Calculated properties

| Formula | Symmetry | Case | Theory | Remark | Result |
|---|---|---|---|---|---|
| FeGa | R-3m | - | DFT (PBEsol) | - | electronic density of states near the Fermi level (within about 0.4 eV) 0.748 states/eV per atom; spin polarization near the Fermi level -30.55 %; max. atomic spin moment m_s 2.068 Bohr magnetons |
| ScPt₆Al | #123 | - | r²SCAN+SOC | - | electronic density of states near the Fermi level (within about 0.4 eV) 0.550 states/eV per atom |
| La2Pt2Ge3 | P21/m | Ca substituting for La (9-fold site), 1 in 8 | HSE06 hybrid DFT | - | electronic density of states near the Fermi level (within about 0.4 eV) 0.285 states/eV per atom |
| TiPt3Se8 | P-3m1 | neutral F interstitial, 36-atom cell | r²SCAN+D3(BJ) | - | electronic density of states near the Fermi level (within about 0.4 eV) 0.161 states/eV per atom |
| Cr5Te4Se4 | C2/m | Br substituting for Te, 1 in 8 | DFT (PBEsol) | - | electronic density of states near the Fermi level (within about 0.4 eV) 0.391 states/eV per atom; spin polarization near the Fermi level 76.46 %; total magnetic moment per cell 29.07 Bohr magnetons; max. atomic spin moment m_s 3.005 Bohr magnetons |
| Sc₄HfN₄ | #166 | neutral hafnium vacancy (VHf), periodic cell with 36 atoms | HSE06 hybrid DFT | - | electronic density of states near the Fermi level (within about 0.4 eV) 0.254 states/eV per atom |
| Pt₅Al₃ | #55 | - | r²SCAN+rVV10 | - | electronic density of states near the Fermi level (within about 0.4 eV) 0.274 states/eV per atom |
| Sr2RhPtN | P4/mmm | P substituting for N, 1 in 6 | HSE06 hybrid DFT | - | electronic density of states near the Fermi level (within about 0.4 eV) 0.226 states/eV per atom |
| Ti₃MoSi₄ | #36 | - | DFT-LDA | - | electronic density of states near the Fermi level (within about 0.4 eV) 0.606 states/eV per atom |
| ScBiRu₂O₆ | #146 | - | DFT (PBEsol) | doubtful: it relaxed to a cell whose proportions differ from the given one's by over 8% | electronic density of states near the Fermi level (within about 0.4 eV) 0.660 states/eV per atom |
| VW | Pm-3m | - | r²SCAN+D3(BJ) | - | electronic density of states near the Fermi level (within about 0.4 eV) 0.860 states/eV per atom |
| Ti₂TaRu₆Al₃ | #164 | - | vdW-DF-cx | - | electronic density of states near the Fermi level (within about 0.4 eV) 0.691 states/eV per atom |